formula & space group & case & functional & remark & vacuum work function [eV] \\
\hline
hexagonal Au$_2$CuSn$_3$ & P6$_3$22 & (11$\bar{2}$0)-oriented surface, 3.7 Å slab & r2SCAN+D3(BJ) & - & 4.47 \\
orthorhombic RuWO$_5$ & Pmma & (100)-oriented surface, 7.7 Å slab & mBEEF & - & 4.84 \\
rhombohedral CoPtGe$_4$ & R$\bar{3}$m & (11$\bar{2}$0)-oriented surface, 6.1 Å slab & PBEsol & - & 4.71 \\
hexagonal ordered LaCuGe$_{0.5}$Sn$_{0.5}$ & P$\bar{6}$m2 & (11$\bar{2}$0)-oriented surface, 6.6 Å slab & r²SCAN & - & 3.70 \\
rhombohedral Co$_3$NiCu$_3$ & R3m & (11$\bar{2}$0)-oriented surface, 6.2 Å slab & PBEsol & - & 4.57 \\
Pd$_4$Au$_5$ & - & film, in (100) orientation,, ~8 Å slab cut parallel to {110} of the cubic parent structure, with Zn occupying the outermost Au sites & r²SCAN & - & 4.60 \\
In2Te & C2/m & (110) surface, 12.4 Å film & HSE06 & - & 4.23 \\
rhombohedral SrLaTeSe & R3m & (11$\bar{2}$0)-oriented surface, 4.4 Å slab & PBEsol & - & 2.53 \\
tetragonal TiPt$_2$Al & P4/mmm & (110)-oriented surface, 8.0 Å slab & HISS+SOC & - & 4.69 \\
PdAg & P-6m2 & (11-20) surface, 5.6 Å film & BLYP & - & 4.47 \\
orthorhombic YNiGe$_3$ & Cmmm & (100)-oriented surface, 4.0 Å slab & HISS & - & 4.57 \\
monoclinic Hf$_2$NbSnS$_8$ & P2/m & two-dimensional structure, 1-layer slab & rVV10 & - & 5.70 \\
TiSe$_2$ & - & film, in (001) orientation,, ~8 Å thick, outermost Se replaced by Te & AM05 & - & 4.91 \\
cubic HoTl$_3$ & Pm$\bar{3}$m & (111)-oriented surface, 5.4 Å slab & r²SCAN & - & 3.48 \\
tetragonal Pd$_4$P & I4$_1$/a & (110)-oriented surface, 5.4 Å slab & PBEsol & - & 4.74 \\
BaInAs & Pnma & (100) surface, 7.8 Å film & HSE06 & - & 3.33 \\
rhombohedral ordered ScTe$_{0.5}$S$_{0.5}$ & R3m & (11$\bar{2}$0)-oriented surface, 7.5 Å slab & PBEsol & - & 3.48 \\
NbMo$_2$Se$_4$Te$_2$ & - & two-dimensional structure & LDA & doubtful: the cell's symmetry or starting geometry may have kept it from a lower structure & 5.37 \\
TiV2Mn & Immm & (010) surface, 12.4 Å film & HSE06 & - & 4.74 \\
rhombohedral PtPd$_2$Te$_6$ & R$\bar{3}$ & (10$\bar{1}$1)-oriented surface, 11.3 Å slab & LDA & - & 5.09 \\
cubic AgAl & Fd$\bar{3}$m & (001)-oriented surface, 6.0 Å slab & LDA & doubtful & 4.56 \\
Ca3In3Sn2 & Cmcm & (010) surface, 11.6 Å film & HISS & - & 3.14 \\
ScPtPdIn & F-43m & (110) surface, 9.2 Å film & r2SCAN+SOC & - & 4.11 \\
tetragonal ScRhPtIn & I$\bar{4}$m2 & (100)-oriented surface, 10.7 Å slab & r2SCAN+D3(BJ)-ATM & - & 3.98 \\
tetragonal NbMn$_4$P$_2$ & P4$_2$/mnm & (001)-oriented surface, 7.2 Å slab & r2SCAN+rVV10 & - & 4.52 \\
AgBrCl & - & neutral Ag vacancy in a sheet, 36-atom cell & HSEsol & doubtful: the run may have ended in a false, metastable or unconverged electronic or spin state & 6.99 \\
cubic Rh$_3$Ni & Pm$\bar{3}$m & (111)-oriented surface, 4.3 Å slab & LDA & doubtful & 5.39 \\
rhombohedral Sc$_2$In$_2$S & R$\bar{3}$m & (11$\bar{2}$0)-oriented surface, 5.2 Å slab & LDA & - & 3.83 \\
cubic ZrCoNiSn & F$\bar{4}$3m & (110)-oriented surface, 4.4 Å slab & r²SCAN & - & 3.88 \\
monoclinic Y$_5$Ir$_2$ & C2/c & (001)-oriented surface, 3.5 Å slab & v2-sregTM & - & 2.81 \\
cubic Au$_{12}$Ge & Im$\bar{3}$ & (001)-oriented surface, 11.5 Å slab & SOGGA & - & 4.98 \\
Mg4ZnIn5 & P4/mmm & (110) surface, 6.7 Å film & r2SCAN+SOC & - & 3.97 \\